Q: What does LDA on r²SCAN+rVV10 geometries give for a free-standing (101) film of 6 cation layers cut from tetragonal (P42/nmc) ZrO2 (indexed on a 3.6 × 3.6 × 5.2 Å cell, bare, doped with 1 Ta for Zr and 1 N for O per 45 Å² cell, dopants in the second cation layer) (remark: the same calculation in r2SCAN+rVV10 missed its lab check)?
A: The segregation energy from the film center, negative if favorable is -0.082 eV per Ta.